Calculated properties

With r2SCAN+rVV10 on r2SCAN geometries, we obtain for cleavage through a sheet of interstitial Ni in the (111) plane of Si (Fd-3m) (1.95 Ni per nm² or 1 per 4 primitive cells of the plane, neutral cell, cut between atomic planes 2.36 Å apart) (remark: not checked against measurements; may depend on the slab's thickness; less certain, as the guest may lift the face's reconstruction) a change in the relaxed work of separation per Ni atom (its segregation energy from the crystal to the new surface, negative if it embrittles) of -1.15 eV, a relative change in the relaxed work of separation (from the pure crystal's) of -10.9 % and a relaxed work of separation (both faces together) of 2.94 J/m².